Computed values

The (11-20) surface of Mo2CoNi2Si4 (P-3m1) (7.5 Å film) was studied in HSEsol, where its vacuum work function equals 4.44 eV. Within MS-B86bl, Ca substituting for Sr in SrPd2InSi (P4/nmm) (25% Ca) is found to have an electronic density of states near the Fermi level (within about 0.4 eV) of 0.502 states/eV per atom. Within PBEsol, AlAuS2 (C2/c) is found to have a bulk elastic modulus of 84 GPa. CuSbSnS4 (Imma) was studied in LDA, where its electronic density of states near the Fermi level (within about 0.4 eV) equals 0.261 states/eV per atom. Within r2SCAN, Y substituting for Nb in AlB2-type NbB2 (P6/mmm) (6.25% Y) is found to have an electronic density of states near the Fermi level (within about 0.4 eV) of 0.308 states/eV per atom. Within HSE06, the AlP3 (11-20) surface (R-3m) (film thickness 10.6 Å) is found to have a theoretical bandgap energy of 0.48 eV. Within MACE-MPA-0+D3(BJ) (machine-learned potential), a neutral missing O atom (v(O)) (next to 1 Ge and 2 Zr) in TiZr2GeO8 (C2/m) (36-atom supercell, elemental reference states) is found to have a formation enthalpy of 4.57 eV. the CuSr2 (101) surface (I4/mcm) (film thickness 10.3 Å) was studied in rev-vdW-DF2 (remark: doubtful: the cells may differ in a second way, such as a distortion that only some of them made, so their differences needn't come from the stated change), where its vacuum work function equals 2.75 eV. Within PBEsol, a (11-20) film of GdPtP (about 10 Å thick) is found to have a vacuum work function of 4.01 eV. A neutral Fe-on-Co antisite (next to 2 Co, 2 Fe, 2 Mn and 6 Ni) in MnFe2Co3Ni6 (P2/m) (24-atom cell) was studied in PBEsol, where its electronic density of states near the Fermi level (within about 0.4 eV) equals 1.056 states/eV per atom, its spin polarization near the Fermi level equals -10.01 %, its net spin magnetisation per cell equals 32.16 Bohr magnetons and its largest atomic spin magnetic moment equals 2.748 Bohr magnetons. The (100) surface of KAu3Sn3 (Pmmn) (9.3 Å film) was studied in HSE12s, where its vacuum work function equals 3.86 eV. Within HSE06, substitutional Na on the Zr site (Na(Zr)) (next to 4 Nb, 4 Zn and 6 Zr) in Zn3NbZr4 (P4/mmm) (x_Na = 6.25%) (remark: doubtful: it relaxed to a cell whose proportions differ from the given one's by over 8%) is found to have an electronic density of states near the Fermi level (within about 0.4 eV) of 0.581 states/eV per atom. the Co3Mn3Si2 (11-20) surface (R3m) (film thickness 5.9 Å) was studied in LDA, where its net magnetization equals 1.59 Bohr magnetons per atom. Substitutional S on the O site (S(O)) (next to 1 Ge, 1 Hf and 1 Si) in HfGeSi2O8 (Cmm2) (1/16 substitution) was studied in HSE06, where its a-axis length equals 6.081 angstrom, its unit-cell parameter b equals 6.770 angstrom, its c-axis lattice parameter equals 6.136 angstrom, its avg. dopant–NN distance (3 neighbors) equals 2.320 angstrom and its atomic volume change ΔΩ/Ω0 equals 12.92 %. The (010) surface of GeO2 (Cc) (13.4 Å film) was studied in PBEsol (remark: doubtful: the cells may differ in a second way, such as a distortion that only some of them made, so their differences needn't come from the stated change), where its surface energy equals 0.88 J m-2. The (110) surface of ZrWO4 (I41/amd) (7.0 Å film) was studied in r²SCAN+rVV10, where its theoretical bandgap energy equals 0.00 eV. Ag3Na2RbP2 (C2/m) was studied in r2SCAN, where its volume equals 23.7 Å³ per atom. the Sn3Sb2As (001) surface (I4/mmm) (film thickness 17.9 Å) was studied in r2SCAN (remark: doubtful), where its electronic density of states near the Fermi level (within about 0.2 eV) equals 0.467 states/eV per atom. the GaLiK2As2 (110) surface (Cmce) (film thickness 14.4 Å) was studied in r²SCAN+rVV10+SOC, where its surface energy equals 0.56 J m-2. the Pb3S2Br2 (110) surface (C2/m) (film thickness 8.0 Å) was studied in r2SCAN, where its surface energy equals 0.24 J m-2. Ba2ZnAsSb (P21/m) was studied in SevenNet-0 (machine-learned potential), where its volume equals 36.4 Å³ per atom. the GaBiO3 (100) surface (Pnma) (film thickness 8.4 Å) was studied in HSE06, where its mean nearest-neighbor separation equals 1.984 angstrom, its z_max − z_min of the slab's atomic positions equals 7.561 angstrom and its min. internuclear distance equals 1.862 angstrom. Within PBEsol, the (11-20) surface of SrGa5 (P6/mmm) (9.1 Å film) is found to have a theoretical bandgap energy of 0.00 eV. Within PBEsol, Zn substituting for W in BaWO4 (C2/c) (1 in 4) (remark: doubtful) is found to have a theoretical maximum bandgap in the neighbourhood of the Fermi energy of 3.698 eV.